Computed values

fragmentation of adsorbed TiCl<sub>4</sub> into adsorbed TiCl<sub>3</sub> and one chlorine adatom on the Si-terminated (111) face of C54 TiSi<sub>2</sub> precovered with hydrogen at an areal density of 17.6 atoms/nm², surface cell area 1.36 nm² / RPBE//rev-vdW-DF2 (remark: the layer has a lower arrangement that the search missed; the barrier may be too high, as the path starts above the reactants' lowest state; the surface itself rearranges; the search may have missed a lower arrangement of the layer; may include a further rebuilding of the surface; it binds differently on the clean surface) / ΔE<sub>TS</sub> relative to the clean surface (gas-phase reference for both) 0.74 eV
reaction SiH<sub>3</sub>Cl* → SiH<sub>2</sub>Cl* + H* on Si-terminated MnP-type RhSi(011) (axes b < a < c) precovered with 8.8 Cl per nm², surface cell area 1.58 nm² / harmonic transition-state theory on RPBE//rev-vdW-DF2 / log10 of the unblocked reaction probability per gas-surface encounter at 300 °C (no blocking by the layer) -19.9
TaN [Fm-3m], free-standing 1.76 nm thick (100) film, 8 atomic layers, 300 K, current along [001] / r²SCAN (remark: not checked against measurements) / width-normalized ballistic conductance 22.4 G₀/nm / ballistic Landauer conductance per cross-sectional area G/A 0.985 ×10¹⁵ S/m² / ratio of ballistic conductance per cross-sectional area to that of the bulk 0.663 / bulk-normalized conductivity (CRTA, same τ as bulk) 0.520
InAl3As4 [P-43m], Gd on In's site, an ordered alloy, in the growth that favours it most, with chemical potentials relative to the elements of -3.61 eV for Gd and -0.78 eV for In / r2SCAN with HSE06 band edges (remark: the guest's 4f shell is frozen; not checked against measurements) / formation energy in the 0 charge state with the Fermi level at the valence band maximum 2.12 eV / formation energy for E<sub>F</sub> in the middle of the band gap 2.12 eV